Simulation summary

beta-silicon nitride, gallium-on-silicon substitution, neutral defect, S = 1/2, concentration 1 × 10²⁰ cm⁻³, directionally averaged by r2SCAN + T-matrix and Boltzmann transport (remark: this method missed its lab check; leaves out scattering by the defect's spin or reorientation; may not be converged in the phonon mesh; this method makes the pure crystal's conductivity far too high; sensitive to a small gap between the defect's levels) → excess thermal resistivity at 300 K 7.5 m K/kW